{"formula": "ordered Si0.5Ge0.5", "sg": "P3m1", "xc": "GW (G0W0 from PBE)", "theoretical band gap [eV]": 0.85, "observed": "Si0.5Ge0.5 (alloy, amorphous): optical gap = 1.43 eV (film, hydrogenated a-Si,Ge:H, about 50 at.% Ge, magnetron sputtered, Tauc plot)"}
{"formula": "Li9Ge4", "sg": "P6_3/mmc", "xc": "RPBE", "remark": "doubtful: it includes the strain energy of another functional's geometry", "formation energy [eV per atom]": -0.33}